Calculated properties

Q: What does PBE give for In2AlAs3 (I-4m2)?
A: The bulk modulus is 54 GPa.